| formula | space group | method | result |
|---|---|---|---|
| monoclinic KAuS2 | C2/m | r²SCAN | density 4.47 g cm⁻³; signed distance to the hull of all other phases (positive above) 42 meV/atom; atomization energy per atom 3.21 eV/atom |
| Sr2NiH5 | Pmn21 | HSE06 | calculated lowest direct bandgap 1.94 eV; density 3.84 g cm⁻³ |
| tetragonal Ca3CuO2F4 | P4/mmm | r²SCAN | magnetic moment per atom 0.00 μB/atom |
| La2ZrO2N2 | I4/mmm | r²SCAN | density 6.42 g cm⁻³; signed distance to the hull of all other phases (positive above) 112 meV/atom; atomization energy per atom 6.68 eV/atom |